First-principles data

A Sc-on-Hf substitution in HfO2 glass (mean of the individual site values) was studied in DFT-r2SCAN (remark: the same calculation in HSE06 failed its lab check; a learned potential made the glass), where its transition level above valence band (0/-1) equals 0.40 eV.

H on O's site in amorphous InGaZnO4 (mean over sites) was studied in DFT-r2SCAN (remark: the same calculation in HSE06 failed its lab check; a learned potential made the glass; only 1 of 6 sites gave a value), where its transition level above valence band (+1/-1) equals 2.50 eV.